Simulation summary

RPBE at r²SCAN's lattice gives a complex of F substituting for O and a missing Si atom in quartz (silica) [P3221] (charge -2, C1 symmetry) a bond length F-Si (at the defect) of 1.581 Å. r²SCAN+rVV10 gives an F atom (bonded to Si of the surface; 2.0 Å below the adsorbate-free surface's top heavy atom) of reacted XeF2 (split into Xe (with no bond to the surface) and 2 × F (on Si)) on Si(100)-(2×1), with one Cl on each dimer atom (coverage 0.85 per nm²) (remark: other products may be lower) a bond length F-Si (to the surface) of 1.62 Å.